HSE06 predicts that Au1 Co2 Cu2 Hf3 (Ama2) has a calculated band gap of 0.0 eV.